DFT (r2SCAN) predicts that Hf$_{3}$MoW$_{2}$N$_{6}$ (space group P3) (remark: doubtful: it includes the strain energy of another functional's geometry) has an energy of mixing from HfWN2 and HfMoN2 in the P-6 structure of 1.648 meV/atom.

DFT (PBEsol) predicts that a (11$\bar{2}$0) slab of InGaAlAs$_{3}$ (space group P3m1) (film thickness 8.1 Å) (remark: doubtful: it includes the strain energy of another functional's geometry) has a surface energy of 0.62 J/m².

DFT (PBE) gives neutral Va$_{\mathrm{Mo}}$ in TaMoN$_{2}$ (space group P$\bar{3}$m1) (vs. pure elements, 36 atoms/cell) a formation energy of 0.78 eV.

DFT (r2SCAN) predicts that a (110) slab of IrWO$_{5}$ (space group Amm2) (film thickness 5.5 Å) has a work function of 7.51 eV.

DFT (PBEsol) predicts that neutral Va$_{\mathrm{S}}$ (next to 3 Cd and 1 Hg) in CdHgZnS$_{3}$ (space group P3m1) (biaxially strained by +2% in the (0001) plane (ordered-cell indices), supercell of 24 atoms, chemical potentials of the pure elements) has a formation energy of 2.70 eV.

DFT (PBEsol) gives Cl substituting for C (site 2 of 4) in Zr2CN (space group Pm) (12.5% Cl) a density of states within about 0.4 eV of the Fermi level of 0.339 states/eV per atom.

AM05 predicts that CuZnAl$_{4}$ (space group I422) has a bulk modulus of 101 GPa.

DFT (PBEsol) gives Al₂GaInO₆ (space group No. 8) a formation energy of -2.29 eV per atom.

DFT (LDA) predicts that a sheet of W2Mo2S5Se3 (space group Cm) (2 layers) (remark: doubtful) has an electron affinity of 3.94 eV.

rVV10 predicts that Sc substituting for Mo in WMoSTe3 (space group P3m1) (1 in 4) has a lattice constant a of 3.497 Å, a lattice constant c of 13.95 Å, a mean distance from the doped site to its 6 nearest neighbours of 2.853 Å and a change in volume per atom of 1.238 %.

PBE+D3(BJ) gives Hf$_{3}$S$_{2}$Se$_{2}$Te$_{2}$ (space group C2/m) a lattice constant a of 13.94 Å, a lattice constant b of 3.719 Å, a lattice constant c of 9.334 Å, a density of 7.340 g/cm³, a mean distance to the nearest neighbour of 2.623 Å and a β of the conventional cell of 108.8 °.

DFT (PBEsol) predicts that a (001) slab of Co$_{2}$Ni$_{2}$Cu (space group Immm) (film thickness 6.2 Å) has a surface energy of 2.93 J/m².

DFT (LDA) predicts that a sheet of WSSe (space group P-3m1) (1 layer) (remark: doubtful) has an electron affinity of 4.20 eV.

DFT (PBE) gives InSn$_{3}$ (space group I4/mmm) a density of states within about 0.4 eV of the Fermi level of 0.490 states/eV per atom and a highest zone-centre vibration of the computed cell of 103.2 cm⁻¹.

DFT (PBEsol) gives a (010) slab of PdNiSi$_{2}$ (space group Pmn2$_{1}$) (film thickness 16.1 Å) a surface energy of 1.94 J/m².

HSE03 predicts that a neutral Se vacancy in a sheet of Al2SeS (36-atom cell) has a computed widest gap near the Fermi level of 1.846 eV and a computed gap between filled and empty levels of 1.846 eV.

HSE06@PBE predicts that a sheet of GeBi2Te4 has a computed widest gap near the Fermi level of 0.734 eV and a computed gap between filled and empty levels of 0.734 eV.

PBE0@PBE predicts that the (010) surface of Cd3HgZnTe5 (space group Cm) (4.5 Å film) has a computed smallest direct gap of 3.279 eV.

DFT (r2SCAN) gives PdPtS$_{2}$ (space group I4$_{1}$22) a shear modulus (Hill average) of 28.32 GPa, a Young's modulus (Hill average) of 79.06 GPa, an energy of mixing from PtS and PdS in the P42/mmc structure of -1.628 meV/atom and a Poisson's ratio (Hill average) of 0.396.

PET-OMat-S (machine-learned potential) gives Y$_{3}$Ru (space group Pnma) a volume of 26.8 Å³ per atom.

DFT (PBEsol) predicts that a (100) slab of ZrSiS (space group P4/nmm) (film thickness 16.0 Å) (remark: doubtful: it includes the strain energy of another functional's geometry) has a surface energy of 1.80 J/m².

DFT (PBEsol) gives a neutral Sn vacancy in VSnO4 (space group Cmmm) (24-atom cell) a net spin moment of the cell of 0.000 μB.

DFT (PBEsol) predicts that Zr$_{\mathrm{Hf}}$ in HfTi$_{4}$N$_{5}$ (space group I4/m) (25% Zr substitution) has a lattice constant a of 6.766 Å, a lattice constant c of 4.281 Å, a mean distance from the doped site to its 6 nearest neighbours of 2.182 Å and a change in volume per atom of 0.165 %.

rSCAN gives a neutral Co interstitial in Zr4Co4BiSb3 (space group P-43m) (24-atom cell) (remark: doubtful: the moment doesn't fit the electron count, so bands are partly filled on this k-mesh) a computed widest gap near the Fermi level of 0.504 eV and a computed gap between filled and empty levels of 0.000 eV.

DFT (PBEsol) gives a (010) slab of SiGeO$_{4}$ (space group Cmmm) (film thickness 15.5 Å) an electron affinity of 5.70 eV.

DFT (PBE) predicts that In$_{2}$GaPAs$_{2}$ (space group P3m1) has a lattice constant a of 4.217 Å and a lattice constant c of 10.39 Å.

DFT (PBEsol) predicts that a (0001) slab of Lu$_{2}$O$_{3}$ (space group P$\bar{3}$m1) (film thickness 11.3 Å) (remark: doubtful) has a surface energy of 0.93 J/m².

DFT (PBE) predicts that neutral Ag$_{\mathrm{Ta}}$ in AgTaS$_{3}$ (space group Cmcm) (vs. pure elements, 30 atoms/cell) has a formation energy of 4.89 eV.

Vashishta (force field) gives a (110) slab of SiO$_{2}$ (space group I$\bar{4}$) (film thickness 6.3 Å) a surface energy of 0.26 J/m². When SiO2 (amorphous) is measured, the mean surface energy is 0.26 J/m² (siloxane (Si-O-Si) surface).

DFT (PBEsol) gives a film, in (111) orientation, of HfIr$_{3}$ (about 9 Å thick, with vanadium in place of the outermost hafnium) a density of states within about 0.2 eV of the Fermi level of 1.144 states/eV per atom.

DFT (PBE) gives CsBiF$_{6}$ (space group R$\bar{3}$) a formation energy of -2.23 eV per atom.

DFT (PBEsol) gives HgZnSSe (space group P3m1) a formation energy of -0.43 eV per atom.